r2SCAN+rVV10 run on (10-14)-oriented ordered Sc0.5Al0.5N surface (R-3m) finished: surface energy γ = 1.52 J/m2
r2SCAN+U run on MgTi2O4 (P41) finished: ΔHf = -3.13 eV atom⁻¹
r2SCAN+rVV10 run on (11-22)-oriented CaSn2S2 surface (P-3m1) finished: surface energy γ = 0.51 J/m2
DFT-HSE06 run on β-cristobalite-type GeO2 (I-42d) finished: calculated E_gap = 5.80 eV; vs measured: GeO2 (rutile, P42/mnm): band gap = 4.68 eV